DFT results

r2SCAN with spin–orbit coupling predicts that p-type carriers in CaHf(BO3)2 (No. 148) has a thermopower S with 1e+18 carriers/cm³ at 600 K of 787 uV/K, a thermopower S with 1e+19 carriers/cm³ at 600 K of 589 uV/K, a thermopower S with 1e+20 carriers/cm³ at 600 K of 391 uV/K and a thermopower S with 1e+21 carriers/cm³ at 600 K of 199 uV/K.
HSE06 with spin–orbit coupling gives holes in SrBiO3 (R-3c) a thermopower S with 1e+18 carriers/cm³ at 600 K of 7 uV/K, a thermopower S with 1e+19 carriers/cm³ at 600 K of 7 uV/K, a thermopower S with 1e+20 carriers/cm³ at 600 K of 7 uV/K and a thermopower S with 1e+21 carriers/cm³ at 600 K of 6 uV/K.
r2SCAN with spin–orbit coupling predicts that holes in Rb2PbCr2O8 (R-3m) (remark: The holes are so heavy that they may hop rather than move in bands, which the calculation assumes) has a thermopower S with 1e+18 carriers/cm³ at 600 K of 809 uV/K, a thermopower S with 1e+19 carriers/cm³ at 600 K of 611 uV/K, a thermopower S with 1e+20 carriers/cm³ at 600 K of 412 uV/K and a thermopower S with 1e+21 carriers/cm³ at 600 K of 210 uV/K.
r2SCAN with spin–orbit coupling gives p-type carriers in Ca3Lu4O9 (No. 146) (remark: The holes are so heavy that they may hop rather than move in bands, which the calculation assumes) a thermopower S with 1e+18 carriers/cm³ at 600 K of 780 uV/K, a thermopower S with 1e+19 carriers/cm³ at 600 K of 582 uV/K, a thermopower S with 1e+20 carriers/cm³ at 600 K of 384 uV/K and a thermopower S with 1e+21 carriers/cm³ at 600 K of 190 uV/K.
r2SCAN with spin–orbit coupling gives p-type carriers in Er2O2S (erbium oxysulphide) (No. 164) a thermopower S with 1e+18 carriers/cm³ at 600 K of 673 uV/K, a thermopower S with 1e+19 carriers/cm³ at 600 K of 475 uV/K, a thermopower S with 1e+20 carriers/cm³ at 600 K of 282 uV/K and a thermopower S with 1e+21 carriers/cm³ at 600 K of 112 uV/K.
r2SCAN with spin–orbit coupling predicts that p-type carriers in SrYAl3O7 (No. 35) (remark: The holes are so heavy that they may hop rather than move in bands, which the calculation assumes) has a thermopower S with 1e+18 carriers/cm³ at 600 K of 782 uV/K, a thermopower S with 1e+19 carriers/cm³ at 600 K of 584 uV/K, a thermopower S with 1e+20 carriers/cm³ at 600 K of 386 uV/K and a thermopower S with 1e+21 carriers/cm³ at 600 K of 194 uV/K.
r2SCAN with spin–orbit coupling predicts that holes in Ca2RhTaO6 (P21/c) (remark: The undoped crystal's own electrons and holes change the coefficient by 10 μV/K or more up to 10¹⁸ per cm³ at 900 K, and the second set's often at heavier doping and lower temperature too. Those values hang on the gap, and on giving electrons and holes the same relaxation time. r2SCAN usually makes a gap too narrow. HSE06 gives these bands a gap of 2.93 eV; The holes are so heavy that they may hop rather than move in bands, which the calculation assumes) has a thermopower S with 1e+18 carriers/cm³ at 600 K of 833 uV/K, a thermopower S with 1e+19 carriers/cm³ at 600 K of 635 uV/K, a thermopower S with 1e+20 carriers/cm³ at 600 K of 436 uV/K and a thermopower S with 1e+21 carriers/cm³ at 600 K of 240 uV/K.
r2SCAN with spin–orbit coupling gives free carriers (electrons) in PbSb2Te4 (No. 166) (remark: The undoped crystal's own electrons and holes change the coefficient by 10 μV/K or more up to 10¹⁸ per cm³ at 300 K, up to 10¹⁹ at 600 K and up to 10²⁰ at 900 K, and the second set's often at heavier doping and lower temperature too. Those values, of which some even have their sign reversed, hang on the gap, and on giving electrons and holes the same relaxation time. r2SCAN usually makes a gap too narrow. HSE06 gives these bands a gap of 0.12 eV) a thermopower S with 1e+18 carriers/cm³ at 600 K of -19 uV/K, a thermopower S with 1e+19 carriers/cm³ at 600 K of -136 uV/K and a thermopower S with 1e+20 carriers/cm³ at 600 K of -99 uV/K.
r2SCAN with spin–orbit coupling gives free carriers (electrons) in GaTe (gallium monotelluride) (No. 166) (remark: The undoped crystal's own electrons and holes change the coefficient by 10 μV/K or more up to 10¹⁸ per cm³ at 600 K and up to 10¹⁹ at 900 K, and the second set's often at heavier doping and lower temperature too. Those values hang on the gap, and on giving electrons and holes the same relaxation time. r2SCAN usually makes a gap too narrow. HSE06 gives these bands a gap of 0.70 eV) a thermopower S with 1e+18 carriers/cm³ at 600 K of -293 uV/K, a thermopower S with 1e+19 carriers/cm³ at 600 K of -312 uV/K and a thermopower S with 1e+20 carriers/cm³ at 600 K of -138 uV/K.
HSE06 with spin–orbit coupling predicts that p-type carriers in SrTe3O8 (No. 84) has a thermopower S with 1e+18 carriers/cm³ at 600 K of 700 uV/K, a thermopower S with 1e+19 carriers/cm³ at 600 K of 502 uV/K, a thermopower S with 1e+20 carriers/cm³ at 600 K of 304 uV/K and a thermopower S with 1e+21 carriers/cm³ at 600 K of 114 uV/K.
r2SCAN with spin–orbit coupling predicts that p-type carriers in metacinnabar (mercury(II) sulfide) (remark: The undoped crystal's own electrons and holes change the coefficient by 10 μV/K or more up to 10¹⁹ per cm³ at 300 K, up to 10²⁰ at 600 K and up to 10²⁰ at 900 K, and the second set's often at heavier doping and lower temperature too. Those values, of which some even have their sign reversed, hang on the gap, and on giving electrons and holes the same relaxation time. r2SCAN usually makes a gap too narrow. HSE06 gives these bands a gap of 0.37 eV) has a thermopower S with 1e+18 carriers/cm³ at 600 K of -43 uV/K, a thermopower S with 1e+19 carriers/cm³ at 600 K of 25 uV/K, a thermopower S with 1e+20 carriers/cm³ at 600 K of 223 uV/K and a thermopower S with 1e+21 carriers/cm³ at 600 K of 99 uV/K.
r2SCAN with spin–orbit coupling gives p-type carriers in Sb4Se3S3 (No. 26) (remark: The undoped crystal's own electrons and holes change the coefficient by 10 μV/K or more up to 10¹⁸ per cm³ at 900 K, and the second set's often at heavier doping and lower temperature too. Those values hang on the gap, and on giving electrons and holes the same relaxation time. r2SCAN usually makes a gap too narrow. HSE06 gives these bands a gap of 1.40 eV) a thermopower S with 1e+18 carriers/cm³ at 600 K of 679 uV/K, a thermopower S with 1e+19 carriers/cm³ at 600 K of 481 uV/K, a thermopower S with 1e+20 carriers/cm³ at 600 K of 284 uV/K and a thermopower S with 1e+21 carriers/cm³ at 600 K of 105 uV/K.